DFT results

At the WC level, body-centered cubic Li (relaxed from I-43d) shows a computed band-gap energy of 0.0 eV. Experimentally, it has a band gap of 0 eV (bcc, a metal, no gap).